Task: estimate the r2SCAN meta-GGA result for Li2CmMo4PoO16 [P-4, no. 81].
Answer: total magnetic moment 0.00 μB per formula unit

Q: What does r2SCAN+U give for PuCm2O6 [P-3m1, no. 164]?
A: The total magnetic moment is 16 μB per formula unit, the magnetic polarization J is 1.57 T and the spin polarization P at the Fermi energy is 100 %.